First-principles data

[r2SCAN] O₉Sr₃Ti₂Zr in P3̄m1, no. 164, V_Sr⁰ center (site 2 of 2), 30-atom host supercell, chemical potentials taken from the elemental phases (remark: doubtful: it includes the strain energy of another functional's geometry): ΔEf = 9.5 eV
[PBEsol] hcp Cu in P63/mmc, (0001) surface, 12.3 Å film: surface formation energy = 1.6 J/m^2; vs experiment: Cu (Fm-3m): mean surface energy 1.6 J/m² (just below melting point, approximate)
[r2SCAN] As₂Cu₂Sr in I4/mmm, no. 139, Au_Cu center, 1/10 substitution: substitutional energy = 0.3 eV
[SevenNet-0 (machine-learned potential)] BaO₉Sr₂Ti₃ in P3̄m1, no. 164: volume = 13 Å3/atom
[PBEsol] (100)-oriented O₄TaW surface in Cmmm, no. 65, t_film = 10.5 Å: surface formation energy = 1.6 J/m^2
[r²SCAN+rVV10] PtS₂ in P3̄m1, no. 164, 2D form, 2L: conduction band minimum below the vacuum level = 4.8 eV
[r2SCAN] (001)-oriented PdTe₂ surface in Pa3̄, no. 205, t_film = 10.2 Å (remark: doubtful: it includes the strain energy of another functional's geometry): surface formation energy = 0.3 J/m^2
[PBEsol] ordered MgSe₀.₇₅Te₀.₂₅ in Cm, no. 8: compression modulus = 45 GPa
[MACE-MPA-0 (machine-learned potential)] AgAl₄Ni₂Ru in P4/mmm, no. 123, Ni_Ag⁰ center, 32-atom host supercell, chemical potentials taken from the elemental phases: ΔEf = -1.3 eV
[r2SCAN] (100)-oriented Al₂As₂In₃Sb₃ surface in Imm2, no. 44, t_film = 8.9 Å: calculated Eg (direct) = 1.000 eV
[revPBE] PdAg2 in Immm, (001) surface, 13.0 Å film (remark: doubtful: it includes the strain energy of another functional's geometry): surface formation energy = 0.8 J/m^2
[rev-vdW-DF2] LaPd2Ge2 in I4/mmm, Zr substituting for La, 1 in 5: substitutional energy = 1.8 eV
[PBE+D3(BJ)] (0001)-oriented BiLi₃ surface in P6₃/mmc, no. 194, t_film = 16.9 Å: surface formation energy = 0.6 J/m^2
[PBE0+D3(BJ)] (100)-oriented Hf₂N₂O surface in C2/m, no. 12, t_film = 17.8 Å: calculated Eg = 3.8 eV
[PBEsol] TiNbSi4 in Amm2: volume = 14 Å3/atom
[HSE06@PBE] GaTe in R3m, no. 160, 2D form, 1 layer thick: ionization potential = 5.6 eV; vs experiment: GaTe (C2/m): ionisation energy 4.95 eV
[LDA] (101)-oriented BaMn₂Sb₂ surface in I4/mmm, no. 139, t_film = 4.2 Å (remark: not the ground state): work function = 4.3 eV
[PBE+D3(BJ)] MoVS4 in Pmma, sheet, 2 layers: work function = 5.9 eV
[HSE06@PBE] (110)-oriented thortveitite-type As₂Cd₂O₇ surface in C2/m, no. 12, t_film = 5.5 Å: calculated Eg (direct) = 3.991 eV
[PBE] ordered Hf₀.₅Zr₀.₅O₂ in P4̄m2, no. 115, La_Hf center, 1/4 substitution: lattice parameter along the a axis = 3.680 Å, cell length c = 5.316 Å, ⟨dNN⟩ (dopant site, 4-fold coordination) = 2.414 Å, volume change per atom = 5.396 %
[RPBE] BCsNa₂O₃, (100) surface slab, approximately 9 Å thick, with Se on the outermost O sites: conduction band minimum below the vacuum level = 1.5 eV
[r2SCAN] MoO₅P in P4/n, no. 85, Ge_P center, 1/4 substitution: total spin moment per cell = 3 μ_B, highest spin magnetic moment among all atomic sites = 0.656 μ_B
[PBEsol] (010)-oriented N₂OSi₂ surface in Cmc2₁, no. 36, t_film = 5.5 Å: surface formation energy = 2.2 J/m^2
[PBE] HfS₄V in P2/m, no. 10, 2D form, 2L: magnetic moment per atom = 0.2 Bohr magnetons per atom